Simulation summary

At the MACE-MPA-0 (machine-learned potential) level, Co2NiPd3 [P3m1] shows a heat of formation of 0.08 eV atom⁻¹.
According to PBEsol, Mg3N2 (trimagnesium dinitride) [R-3c] has a heat of formation of -0.77 eV atom⁻¹. In experiments on Mg3N2 (Ia-3), the formation enthalpy is -461.2 kJ/mol (298 K).
According to AM05, TaCoNi2 [P4/mmm] has a computed band-gap energy of 0.00 eV.
At the PBEsol level, Mg3CdPbO6 [R3m] shows a heat of formation of -1.68 eV atom⁻¹.
According to PBEsol, TiRh2Al [Fm-3m] (on the lattice of TiCo2Al) has an elastic modulus C44 of 167.0 GPa and a Poisson's ratio (Hill) of 0.424.
According to PBEsol, Ru3Cu4Co [Amm2] (remark: doubtful: it relaxed to a cell whose proportions differ from the given one's by over 8%) has a volume per atom of 12.1 Å³ per atom.
At the PET-MAD-S 1.6 (machine-learned potential) level, Ga2Al2As3Sb [R3m] shows a bulk modulus B0 of 61 GPa.
At the HSE06+D3 level, C6H3F3 [C2/c] (at 2 GPa) shows a computed band-gap energy of 5.46 eV.